Computed values

In the lab, bulk Na (phase not stated) shows a band gap of 0 eV (a metal, no gap). hexagonal close-packed elemental sodium (0001) (d_slab = 12.4 Å) was studied in DFT (PBEsol), where its computed band gap equals 0.00 eV.
Within revPBE, a (110)-oriented surface of Nb-W-Mo compound Nb2WMo2 (space group C2/m) (d_slab = 8.5 Å) is found to have a density of states within about 0.2 eV of the Fermi level of 0.818 states/eV per atom.
GeSi5 (space group Imm2) was studied in r2SCAN meta-GGA, where its lattice constant a equals 3.872 Å, its lattice constant b equals 11.61 Å and its lattice constant c equals 5.471 Å.
Within DFT (PBEsol), ordered MgAl0.75In0.25PO5 (space group P1) (remark: doubtful: the cell isn't fully relaxed) is found to have a mean electron mass of 0.63 electron masses.
Within r2SCAN meta-GGA, Y4Bi3Sb (yttrium bismuth antimonide) (space group Pm-3m) is found to have a shear modulus (Hill average) of 37.39 GPa, a Young's modulus (Hill average) of 92.79 GPa, an energy of mixing from YBi and YSb in the Fm-3m structure of 2.960 meV/atom, a Poisson's ratio (Hill average) of 0.241, a longitudinal speed of sound in a polycrystal of 3.857 km/s and a transverse speed of sound in a polycrystal of 2.254 km/s.
Experiment gives SiO2 (phase not stated) an electron affinity of 0.9 eV. A (110)-oriented surface of orthorhombic tridymite (silicon(IV) oxide) (space group C2221) (d_slab = 4.4 Å) was studied in DFT (PBEsol), where its electron affinity equals 2.92 eV.
Within DFT-LDA, WSSe (space group P-3m1) is found to have a hole mass (harmonic mean over directions) of 0.809 m_e.
TiHfCN (110) (space group P4/mmm) (d_slab = 4.4 Å) was studied in PET-OMat-S (machine-learned potential), where its surface energy equals 1.45 J/m².
Within GLLB-SC, WMo2S6 (space group Cm) is found to have a computed widest gap near the Fermi level of 1.278 eV and a computed gap between filled and empty levels of 1.278 eV.
Within DFT (PBE), the (110) surface of Mg2Si (space group Fm-3m) (4.5 Å film) is found to have a surface energy of 0.73 J/m².
Neutral antisite Zn on the In sublattice (Zn_In) in ordered Cd0.5Zn0.5In2O4 (space group F-43m) (pure-element reservoirs, 28-atom supercell) was studied in SevenNet-0 (machine-learned potential), where its defect formation energy equals 1.71 eV.
In experiments on bulk AlP (F-43m), the smallest direct gap is 3.6 eV (298 K, at zone centre). zinc-blende aluminum monophosphide (110) (space group F-43m) (d_slab = 3.9 Å) was studied in DFT (PBEsol), where its computed smallest direct gap equals 2.349 eV.
Within DFT (PBE), ordered Zr0.5Ti0.5O2 (100) (space group C2/m) (d_slab = 18.2 Å) is found to have an ionization potential of 7.08 eV.
When bulk In2O3 (cubic, Ia-3) is measured, the band gap is 2.8 eV. Within HSE06@PBE, the (0001) surface of corundum-type In2O3 (space group R-3c) (9.8 Å film) is found to have a computed smallest direct gap of 2.798 eV.
GeSi2 (010) (space group Imma) (11.7-Å-thick slab passivated with hydrogen) was studied in DFT (PBEsol), where its electron affinity equals 3.67 eV.
As measured, Mg0.5Zn0.5O (alloy) has a band gap of 4.5 eV (film). Within B3LYP+D4, a neutral O-site vacancy (V_O) (next to 1 Mg and 3 Zn) in ordered Mg0.5Zn0.5O (space group P3m1) (36-atom supercell) is found to have a computed widest gap near the Fermi level of 3.578 eV and a computed gap between filled and empty levels of 3.578 eV.